[ωB97M-V//ωB97X-D3(BJ)] gaseous ZrF, name: zirconium monofluoride (remark: not checked against measurements): vertical detachment energy of the anion = 0.88 eV
[ωB97M-V//ωB97X-D3(BJ)] gaseous CoCl2(NH3), name: amminedichlorocobalt (remark: not checked against measurements; an electronic state is unsure): VDE of the anionic complex of weakly interacting fragments = 2.82 eV
[B2GP-PLYP-D3(BJ)//ωB97X-D3(BJ)] gaseous IrCp(CO), name: carbonyl(cyclopentadienyl)iridium (remark: not checked against measurements): vertical detachment energy of the anion = 1.99 eV
[ωB97M-V//ωB97X-D3(BJ)] gaseous CF3CH=CHCF3, name: (E)-1,1,1,4,4,4-hexafluoro-2-butene (remark: not checked against measurements): vertical detachment energy of the anion = 1.27 eV
[B2GP-PLYP-D3(BJ)//ωB97X-D3(BJ)] gaseous BCl2(NHtBu), name: (tert-butylamino)dichloroborane (remark: not checked against measurements; the ion is at best metastable): vertical detachment energy of the anion = 1.06 eV
[ωB97M-V//ωB97X-D3(BJ)] gaseous Ir(C5Me5)(C2H4)2, name: bis(ethylene)(pentamethylcyclopentadienyl)iridium (remark: not checked against measurements; more diffuse functions might bind the anion more; the ion is at best metastable): vertical detachment energy of the anion = 0.12 eV
[B2GP-PLYP-D3(BJ)//ωB97X-D3(BJ)] gaseous CrBr3, name: chromium tribromide (remark: not checked against measurements; spin-contaminated): vertical detachment energy of the anion = 4.46 eV
[B2GP-PLYP-D3(BJ)//ωB97X-D3(BJ)] gaseous CoOI2, name: diiodooxocobalt (remark: not checked against measurements; not a one-electron transition, so may not be a spectrum's first strong band; probably a little low, as the bonds to iodine come out too short): vertical detachment energy of the anion = 4.72 eV
[r²SCAN-D4//ωB97X-D3(BJ)] gaseous H2S2, name: disulfane (remark: not checked against measurements): vertical detachment energy of the anion = 2.32 eV
[CCSD(T)//ωB97X-D3(BJ)] gaseous Mo(CO)(NO), name: carbonyl(nitrosyl)molybdenum (remark: not checked against measurements; spin-contaminated; not a one-electron transition, so may not be a spectrum's first strong band): vertical detachment energy of the anion = 1.47 eV
[B2GP-PLYP-D3(BJ)//ωB97X-D3(BJ)] gaseous FeI2(CO), name: carbonyldiiodoiron (remark: not checked against measurements; spin-contaminated; probably a little low, as the bonds to iodine come out too short): vertical detachment energy of the anion = 3.49 eV
[r²SCAN-D4//ωB97X-D3(BJ)] gaseous CoH(CO)4, name: tetracarbonylhydridocobalt (remark: not checked against measurements): vertical detachment energy (VDE) of the structurally rearranged anion = 2.54 eV
[B2GP-PLYP-D3(BJ)//ωB97X-D3(BJ)] gaseous Se(iPr)Cl, name: chloro(isopropyl)selenium (remark: not checked against measurements; spin-contaminated): vertical detachment energy of the anion = 2.91 eV
[r²SCAN-D4//ωB97X-D3(BJ)] gaseous CHClI2, name: chlorodiiodomethane (remark: not checked against measurements; not a one-electron transition, so may not be a spectrum's first strong band): VDE of the anionic complex of weakly interacting fragments = 3.22 eV
[r²SCAN-D4//ωB97X-D3(BJ)] gaseous BMe2(NH3), name: amminedimethylboron (remark: not checked against measurements; the ion is at best metastable): VDE of the anionic complex of weakly interacting fragments = 0.38 eV
[ωB97M-V//ωB97X-D3(BJ)] gaseous OEt, name: ethoxyl radical (remark: not checked against measurements): vertical detachment energy of the anion = 1.72 eV